Within rev-vdW-DF2, cyclo-[CH2CH2CHCHCH] on Si-terminated CoSi2(111) (remark: this method missed its lab check) is found to have a formation energy w.r.t. CH4(g) + H2(g) of 4.43 eV.

Within r2SCAN+rVV10, a free-standing (110) film of 8 cation layers cut from monoclinic (P21/c) ZrO2 (with 3 H2O taken up on each face per 39 Å² cell) (remark: this method missed its lab check) is found to have a γ_surf (mean of both faces, relative to the crystal and free H2O at 0 K) of -0.3 J m-2 and an E_ads per H2O on the clean slab (negative if exothermic) of -1.589 eV.